1. gaseous SiH2FBr, name: bromofluorosilane: ωB97M-V//ωB97X-D3(BJ) Br 4p component of the MO emptied upon vertical ionization 83 %, H 1s component of the MO emptied upon vertical ionization 15 %, √⟨r²⟩ of the orbital emptied upon vertical ionization 1.6 Å
2. gaseous SnH3Br, name: bromotrihydridotin: ωB97M-V//ωB97X-D3(BJ) Br 4p component of the MO emptied upon vertical ionization 88 %, H 1s component of the MO emptied upon vertical ionization 10 %, √⟨r²⟩ of the orbital emptied upon vertical ionization 1.6 Å